{"compound": "MnFe₃", "space_group": "P6₃/mmc, no. 194", "method": "r2SCAN meta-GGA", "N_3d(EF) of Mn in states/(eV·Mn atom)": 0.22, "N_3d(EF) of Fe in states/(eV·Fe atom)": 0.76}